formula, system, functional, remark, result
amorphous HfO2 surface bearing 6.7 OH groups per nm², "reaction O-H* + InCp → O-In* + CpH (InCp = (cyclopentadienyl)indium) at a full inhibitor layer of (dimethylamino)trimethylsilane (bound by SiMe3(NMe2) + H* → SiC3H9* + C2H7N; 2.5 per nm²), 10 Pa gas pressure, 1.19 nm² cell", transition-state theory on HSE06-D3(BJ)//r²SCAN+rVV10, not checked against measurements; one patch of a glass that a learned potential made; with estimated vibrations, "log10 of the net rate per site in s⁻¹, ignoring competing reactions (150 °C) -3.9; log10 of the net rate per site in s⁻¹, ignoring competing reactions (250 °C) -3.1; log10 of the net rate per site in s⁻¹, ignoring competing reactions (350 °C) -2.5"
TiN(100) (clean surface), "reaction C5H7N2* + H2 → IMe + H* at a full inhibitor layer of 1,3-dimethylimidazol-2-ylidene (bound by IMe → C5H7N2* + ½ H2; 3.4 per nm²), 10 Pa gas pressure, 1.78 nm² cell", transition-state theory on optB88-vdW//r²SCAN+rVV10, r2SCAN+rVV10 missed its lab check on layers' densities and losses, Arrhenius activation energy of desorption of the gaseous product (250 °C) 1.67 eV; log10 of the rate constant of desorption of the gaseous product in s⁻¹ (250 °C) 3.1